Calculated properties

Compound; Space group; Case; Method; Remark; Result
Sc4InAlN6; Pmm2; substitutional lead on the indium site, 1 in every 4 substituted; HSE06; -; substitution energy 3.16 eV
(100) AmOCl surface; P4/nmm; slab thickness = 5.9 Å; HSEsol; doubtful; electron affinity 3.19 eV
TiS3; Cmcm; 2D form, 3 monolayers; LDA; -; ionization energy 5.31 eV
TaWMo6; P4/mmm; -; r2SCAN; -; density of states within about 0.4 eV of the Fermi level 0.468 states/eV per atom
K5F4Cl; R-3m; substitutional strontium on the potassium site (site 2 of 3), 1 in every 15 substituted; PBEsol; -; "calculated widest gap near the Fermi level 4.722 eV; calculated gap between filled and empty levels 0.000 eV"
MgSbAs; Cmc21; -; PBEsol; -; formation energy -0.19 eV/atom
L21 Co2FeSi; -; substitutional platinum on the cobalt site, 1 in every 16 substituted; r2SCAN; -; "spin polarisation near the Fermi level -44.60 %; net spin moment of the cell 48.16 μB; largest spin moment on one atom 3.164 μB"
ordered ZrTe1.25S0.75; Cm; -; PET-OMAD-S (machine-learned potential); doubtful: it includes the strain energy of another functional's geometry; energy of mixing from ZrTe2 and ZrS2 in the P63mc structure 5.403 meV/atom
ScZrBi; I4/mmm; neutral Bi interstitial, 30-atom cell, from the pure elements; PBEsol; -; formation energy 2.98 eV
TaVMo; Imma; -; BLYP; doubtful: it includes the strain energy of another functional's geometry; energy of mixing from TaV2 and TaMo2 in the Fd-3m structure -91.92 meV/atom
Ba3In2WO9; P-3m1; neutral barium vacancy (site 2 of 2), supercell size: 45 atoms; HSE06; -; "calculated widest gap near the Fermi level 3.124 eV; calculated gap between filled and empty levels 0.720 eV; net spin moment of the cell 2 μB; largest spin moment on one atom 0.502 μB"
Cr2Ru4BeSn; P4/mmm; -; HSE06; -; calculated band gap 0.00 eV
LiMgCl2Br; P21/m; -; PBEsol; -; formation energy -1.82 eV/atom
(11-20) Ge3C surface; R-3m; slab thickness = 3.6 Å; r2SCAN; -; "mean distance to the nearest neighbour 1.987 Å; distance between the film's outermost nuclei 3.305 Å; shortest distance between two atoms 1.824 Å"
Na2MnP2O7; P-1; substitutional magnesium on the sodium site (5-fold site), 1 in every 8 substituted; PBEsol; -; substitution energy 1.01 eV
Sr3CaZr4N8; C2/m; -; r2SCAN; doubtful: the cell and its end members may not have kept one structure; energy of mixing from CaZrN2 and SrZrN2 in the Imma structure 36.33 meV/atom
(001) InAlTe3 surface; P21/c; slab thickness = 11.1 Å; LDA; doubtful: it includes the strain energy of another functional's geometry; surface energy 0.39 J/m2
(001) Ru2Si surface; C2/m; slab thickness = 5.4 Å; PBEsol; -; work function 4.76 eV
(010) CsHgBrI2 surface; P21/m; slab thickness = 16.8 Å; r2SCAN; -; calculated smallest direct gap 2.532 eV
Ba2Zr3O8; C2/m; -; MACE-MPA-0 (machine-learned potential); -; formation energy -3.37 eV/atom
BaAlGe; P-6m2; neutral Al vacancy, 24-atom cell; r2SCAN; -; density of states within about 0.4 eV of the Fermi level 0.488 states/eV per atom
YMnFeSi2; I-4m2; (100) surface, 5.8 Å film; PBEsol; -; "density of states within about 0.2 eV of the Fermi level 0.815 states/eV per atom; spin polarisation near the Fermi level -7.77 %; largest spin moment on one atom 2.602 μB"
(100) NbSn2 surface; I4/mcm; slab thickness = 10.3 Å; LDA; doubtful: it includes the strain energy of another functional's geometry; surface energy 1.81 J/m2
(100) GdCoSi3 surface; I4mm; slab thickness = 6.0 Å; PBEsol; -; "mean distance to the nearest neighbour 2.364 Å; distance between the film's outermost nuclei 4.204 Å; shortest distance between two atoms 2.175 Å"